Simulation summary

formula  space group  case  functional  result
Ta2W2CN  P2/m, #10  neutral Ta self-interstitial, simulation box of 24 atoms  DFT (r2SCAN)  DOS within ~0.4 eV of EF 0.446 states/eV per atom
Mo4Ag  Fmmm  (010) surface, 4.4 Å film  DFT-LDA  DOS within ~0.2 eV of EF 0.774 states/eV per atom
face-centered cubic aluminum  -  (111) facet, 16.2 Å slab  MS2  DOS within ~0.2 eV of EF 0.398 states/eV per atom
GaSbTe3  R3m, #160  two-dimensional crystal, 1L  PBE+D3(BJ)  ΔHf -0.05 eV atom⁻¹
graphite (carbon)  P6_3/mmc, #194  neutral H at an interstitial site, simulation box of 36 atoms  MS2  cell spin magnetic moment 0.985 Bohr magnetons; maximum site-projected spin moment 0.124 Bohr magnetons
NbC  P-6m2  -  DFT (r2SCAN)  DOS within ~0.4 eV of EF 0.716 states/eV per atom
Ti2WGe6  C222, #21  -  PBEsol+SOC  calculated band gap 0.00 eV
ZnInAlS4  R3m, #160  substitutional Ga impurity at the In site, 1 of 4 replaced  DFT (PBE)  a-axis length 3.924 angstrom; c 32.45 angstrom; ⟨dNN⟩ (dopant site, 6-fold coordination) 2.552 angstrom; change in cell volume per atom -1.587 %